DFT results

crystal; space group; case; functional; hole mass (harmonic mean over directions) [m_e]
Ga₂STe₂; Imm2, #44; +0.75% biaxial strain parallel to (100); HLE17; 0.643